Computed values

* monoclinic HfCa3Si2O9 (P21/c): r2SCAN magnetic moment per atom 0.00 μ_B/atom